Simulation summary

TiSi<sub>2</sub> (titanium disilicide) [Fddd], substitutional Cr on the Ti site; r2SCAN; QTAIM atomic charge q(Cr) 0.51 e; Cr magnetic moment 0.6 μ_B; relaxation volume ΔV<sub>rel</sub> -7.4 Å³; shortest Cr-Si interatomic distance 2.49 Å; shortest Cr-Ti interatomic distance 3.20 Å
AlIr [Pm-3m], Cr substituting for Al at the (110) antiphase boundary, displacement vector 1/2[1-11], after lateral displacement from the ideal structure; r2SCAN; Bader charge on Cr at the site closest to the fault plane 1.02 e; nearest-neighbour distance of Cr at the site closest to the fault plane 2.539 Å; Bader charge of Cr far from the fault 1.03 e; d<sub>NN</sub>(Cr) far from the fault 2.613 Å; relaxation volume far from the fault 1.1 Å³